Calculated properties

* As2CrHf (space group P-3m1, no. 164): PET-OMat-S (machine-learned potential) formation energy from the elements -0.6 eV/atom
* HfSe6Sn2 (space group R-3, no. 148): revTPSS (remark: doubtful: it includes the strain energy of another functional's geometry) formation energy from the elements -0.7 eV/atom
* AlKS2 (space group R-3m, no. 166): WC formation energy from the elements -1.3 eV/atom
* CdGaNi (space group Amm2, no. 38): PET-OMat-S (machine-learned potential) formation energy from the elements -0.1 eV/atom
* Al4CdO7 (space group C2/c, no. 15): r2SCAN+D4 formation energy from the elements -3.0 eV/atom
* AsGeNa (space group P3m1, no. 156): r2SCAN+D3(BJ) formation energy from the elements -0.3 eV/atom
* AgN2NaO6 (space group R-3, no. 148): MACE-MPA-0 (machine-learned potential) formation energy from the elements -0.8 eV/atom
* ordered Hg0.5Zn0.5S (space group Pna21, no. 33): HSE06 formation energy from the elements -0.6 eV/atom
* Ag6BaMg4Sr (space group P6/mmm, no. 191): r2SCAN+SOC formation energy from the elements -0.2 eV/atom
* FrTe2Y (space group P63/mmc, no. 194): PBEsol formation energy from the elements -1.4 eV/atom
* AuCaP (space group P63/mmc, no. 194): HSE06 (remark: doubtful: it includes the strain energy of another functional's geometry) formation energy from the elements -0.9 eV/atom
* BaSrCu2Zn2 (space group P-3m1): LDA formation energy from the elements -0.1 eV/atom
* ordered In0.5Ga0.5As (space group Cm, no. 8): MACE-MPA-0 (machine-learned potential) formation energy from the elements -0.3 eV/atom
* AgAl2Ru3Ti2 (space group P4/mmm, no. 123): PBEsol formation energy from the elements -0.6 eV/atom
* CuRu4Ti3 (space group Pmmm, no. 47): vdW-DF3-opt1 (remark: doubtful: it includes the strain energy of another functional's geometry) formation energy from the elements -0.5 eV/atom
* AlSiTe3 (space group P-31m, no. 162): rVV10 formation energy from the elements -0.2 eV/atom
* HfNi2Si2 (space group I4/mmm, no. 139): RPA@r2SCAN formation energy from the elements -0.7 eV/atom
* MoRhTa6 (space group Cmmm, no. 65): LDA formation energy from the elements -0.2 eV/atom
* BaNb2O6 (space group C2/m, no. 12): r2SCAN formation energy from the elements -3.1 eV/atom
* B2Ir3Y (space group P6/mmm, no. 191): HSE06 (remark: doubtful: it includes the strain energy of another functional's geometry) formation energy from the elements -0.8 eV/atom
* HfMo (space group Cmm2, no. 35): PET-OMAD-S (machine-learned potential) formation energy from the elements 0.1 eV/atom
* CsIO6Sr2 (space group R3, no. 146): SevenNet-0 (machine-learned potential) formation energy from the elements -1.7 eV/atom
* Al2BaCu2Mg (space group P-3m1, no. 164): r2SCAN formation energy from the elements -0.2 eV/atom
* MgCdF4 (space group I41md): optB86b-vdW (remark: doubtful: it includes the strain energy of another functional's geometry) formation energy from the elements -3.0 eV/atom